Calculated properties

r2SCAN meta-GGA run on ordered In₀.₄Al₀.₆P₀.₂As₀.₈ [I4̄m2, tetragonal], point defect Sb_As (site 1 of 2), 1 in 12 finished: a-axis length = 4.121 angstrom, cell length c = 29.22 angstrom, mean dopant-site bond length (CN = 4) = 2.687 angstrom, ΔV_atom/V_atom = 1.613 %
HSE06 hybrid DFT run on Rh₂MgSi [Cmcm, orthorhombic], neutral point defect V_Mg, 24-atom cell, from the pure elements (remark: doubtful: it includes the strain energy of another functional's geometry) finished: ΔEf = 3.0 eV
AM05 run on Ca2CdSb2 [Pnma] (remark: doubtful: it includes the strain energy of another functional's geometry) finished: E_f = -0.8 eV/atom
MS1 run on InSb₅Se₄Te₅, neutral point defect In_Te (site 3 of 5) in a sheet, 30-atom cell, from the pure elements (remark: doubtful: it includes the strain energy of another functional's geometry) finished: ΔEf = 1.7 eV
vdW-DF2 run on NbW2Mo8 [C2/m], (110) surface, 8.3 Å film finished: DOS within ~0.2 eV of EF = 0.940 states/eV per atom
HSE06 hybrid DFT run on Y₂SiS(110) slab [I4₁/amd, tetragonal], 9.9 Å film (remark: doubtful: it includes the strain energy of another functional's geometry) finished: surface energy σ = 1.5 J m-2
r2SCAN+SOC run on Ca2Pd3Bi [R-3m] (remark: doubtful: it includes the strain energy of another functional's geometry) finished: E_f = -0.7 eV/atom
MS-PBEl run on Ni3Cu7 [C2/m] (remark: doubtful: it includes the strain energy of another functional's geometry) finished: E_f = 0.0 eV/atom
GGA-PBEsol run on chalcopyrite CuBSe₂, point defect Ga_B, 1 in 8 finished: ΔE_sub = -0.9 eV
DFT-LDA run on Ti6N2O [P-31m], neutral Ti vacancy, 27-atom cell finished: DOS within ~0.4 eV of EF = 0.778 states/eV per atom
HSE06 hybrid DFT run on AgSn2TeSe3 [R-3m], neutral Ag vacancy, 28-atom cell finished: DOS within ~0.4 eV of EF = 0.316 states/eV per atom
PBEsol+DMFT run on Ni₂BaSi [Pmmn, orthorhombic] finished: largest long-lived d-shell local moment in the paramagnetic state = 0.053 Bohr magnetons, largest unscreened (instantaneous) d-shell local moment = 0.944 Bohr magnetons, quasiparticle mass enhancement = 1.178
r2SCAN meta-GGA run on Nb₂Cu₃O₈ [P1̄, triclinic], point defect Ge_Nb, 1 in 4 (remark: not the ground state) finished: total magnetization of the cell = 5 Bohr magnetons, largest atomic spin magnetic moment = 0.671 Bohr magnetons
r2SCAN meta-GGA run on Ga₄Au₂Sc₃(001) slab [C2/m, monoclinic], 7.3 Å film finished: surface energy σ = 1.1 J m-2
r2SCAN meta-GGA run on Rh5Ni4 [I4/mmm], (101) surface, 6.6 Å film finished: average nearest-neighbour interatomic distance = 2.470 angstrom, slab thickness between the outermost nuclei = 5.188 angstrom, separation of the closest pair of atoms = 2.453 angstrom
GGA-PBEsol run on Ti4Ru [R-3m], (10-10) surface, 7.7 Å film finished: calculated band-gap energy = 0.0 eV
GGA-PBEsol run on Fe₂MoV(110) slab [P4/mmm, tetragonal], 5.8 Å film (remark: doubtful) finished: surface energy σ = 3.1 J m-2
r2SCAN+SOC run on Ir₂MoMg [P4/mmm, tetragonal], point defect Pd_Ir, 1 in 16 finished: DOS within ~0.4 eV of EF = 0.542 states/eV per atom
r2SCAN meta-GGA run on MoTi₄C₅ [R3̄m, rhombohedral] finished: E_f = -0.9 eV/atom
GGA-PBEsol run on Ti3Ta4SiC4 [P3m1], Hf substituting for Ta (site 1 of 4), 1 in 16 finished: DOS within ~0.4 eV of EF = 0.455 states/eV per atom
HSE06+D3 run on ScOCl [Pmmn, orthorhombic], 2D sheet, 1 layer finished: ionization potential (IP) = 9.3 eV
DFT-LDA run on YMg₂Si₂ [P4/mmm, tetragonal], neutral point defect V_Mg (site 2 of 2), 30-atom cell finished: DOS within ~0.4 eV of EF = 0.332 states/eV per atom
r2SCAN+D3(BJ) run on ordered TaSe₀.₂₅S₂.₇₅ [Pm, monoclinic] finished: atomic volume = 19 A^3/atom
MS-B86bl run on WFe₅Si₄ [P4/mmm, tetragonal] finished: DOS within ~0.2 eV of EF = 0.254 states/eV per atom